First-principles data

| Compound | Space group | System | Method | Remark | Fermi contact hyperfine coupling of ¹²⁵Te [MHz] | Anisotropic ¹²⁵Te hyperfine constant b (A∥ = a + 2b) [MHz] |
|---|---|---|---|---|---|---|
| diamond cubic elemental silicon | Fd-3m | monovacancy neighboring Te on a lattice site, charge 0, spin 1, about C3v symmetry, nucleus: Te with 3 Si at 2.60 Å, part of the defect, 3.53 Å from the atom with the most spin | r2SCAN on HSE06 geometries | the ground state is unsure; the isotropic part lacks core polarization; in a test radical the isotropic part was over 25% off the all-electron value | 37.8 | -3.38 |